Simulation summary

According to r²SCAN ΔSCF on r²SCAN+rVV10 geometries, an S atom (in C2H5S; bonded to C, and to Si of the surface) of reacted EtSH (split into C2H5S (on Si) and H (on Si)) on unpassivated silicon (100) in the p(2×2) tilted-dimer structure (at a coverage of 0.85/nm²) (remark: not checked against measurements; other products may be lower) has a S 2p3/2 binding energy shift vs. S bound to H and C in gaseous EtSH of -1.98 eV, an initial-state part of the S 2p3/2 shift (relative to S bonded to H and C in gaseous EtSH) of 0.62 eV and a final-state (screening) part of the S 2p3/2 shift (relative to S bonded to H and C in gaseous EtSH) of -2.60 eV.